Calculations on RbMg4P2Sb (P4/mmm) with PET-OMat-S (machine-learned potential) yield a cell volume per atom of 27.3 Å^3/atom.
Calculations on PbHfO₃ (lead hafnate) (#161) with PET-OMAD-S (machine-learned potential) yield a G_H of 61.11 GPa, a Hill Young's modulus E_H of 157.0 GPa, an elastic constant C11 of 229.4 GPa, an elastic constant C12 of 104.9 GPa, an elastic constant C13 of 66.72 GPa and an elastic constant C33 of 176.9 GPa.
With HSEsol, we obtain for Zr₂Ir₃Cd₂ intermetallic (#166) (-2.4% axial strain in the [11̄00] direction) an electronic density of states near the Fermi level (within about 0.2 eV) of 0.398 states/eV per atom, a total energy per atom referenced to zero strain of 6.371 meV atom⁻¹ and a tension-positive uniaxial stress of -4.616 GPa.
With PBEsol+U, we obtain for MgZnSiO₄ (#36) (remark: doubtful: it includes the strain energy of another functional's geometry) a ΔE_mix vs. Cmc21 Mg₂SiO₄ and Cmc21 Zn₂SiO₄ of 2.609 meV atom⁻¹.
With r2SCAN+D3(BJ), we obtain for InSbS₃ (#36) (+1.2% axial strain in the [010] direction) a lowest q = 0 optical phonon frequency ν_opt (minus sign if imaginary) of 29.02 1/cm.
Calculations on pyroxene-type BiGaO₃ (-1.2% axial strain in the [001] direction) with DFT (r2SCAN) yield a total energy per atom referenced to zero strain of 0.441 meV atom⁻¹ and a tension-positive uniaxial stress of -0.848 GPa.
Calculations on the copper cadmium titanium sulfide Cu₂CdTiS₄ (#121) (-1.5% axial strain in the [100] direction) with PET-OMat-S (machine-learned potential) yield a total energy per atom referenced to zero strain of 0.480 meV atom⁻¹ and a tension-positive uniaxial stress of -0.505 GPa.
With hybrid DFT (HSE06), we obtain for Mg₆S₅Se (#164) a lowest q = 0 optical phonon frequency ν_opt (minus sign if imaginary) of 69.45 1/cm.
With DFT (r2SCAN), we obtain for the calcium aluminum nitride Ca₃AlN₃ (#123) (+1% axial strain in the [001] direction) an electronic density of states near the Fermi level (within about 0.2 eV) of 0.250 states/eV per atom, a total energy per atom referenced to zero strain of 0.634 meV atom⁻¹ and a tension-positive uniaxial stress of 1.216 GPa.
With hybrid DFT (HSE06), we obtain for Hf₂ZrRh intermetallic (#123) (+0.8% axial strain in the [110] direction) a cell volume per atom of 19.9 Å^3/atom.
With DFT (LDA), we obtain for CoAs₂O₆ (#162) (remark: not the ground state) a net magnetization of 0.33 Bohr magnetons per atom.
With DFT (r2SCAN), we obtain for Ti₄Mg₃ intermetallic (#191) (lattice fixed to that of Ti₄Al₃) a lowest q = 0 optical phonon frequency ν_opt (minus sign if imaginary) of 95.05 1/cm.
With DFT (r2SCAN), we obtain for Zr₂Mo₃Ir intermetallic (#166) (shear strain of +4.5% between the [112̄0] and [11̄00] directions) an electronic density of states near the Fermi level (within about 0.2 eV) of 0.722 states/eV per atom, a total energy per atom referenced to zero strain of 7.433 meV atom⁻¹ and a τ_shear of 2.929 GPa.
With HISS+SOC, we obtain for B₃PSb₂ (#156) a calculated band-gap energy of 1.16 eV.
With DFT (r2SCAN), we obtain for Pt3Au2Cu (P-3m1) a cell volume per atom of 15.4 Å^3/atom.
With DFT (r2SCAN), we obtain for CdZn₅S₄Se₂ (#156) an a-axis length of 3.924 Å, a length of lattice vector c of 19.36 Å, a density ρ of 4.666 g/cm3, an average nearest-neighbor distance ⟨d_NN⟩ of 2.363 Å, a min. Se–1NN distance of 2.430 Å and a maximum first-shell Se–neighbour separation r_max of 2.635 Å.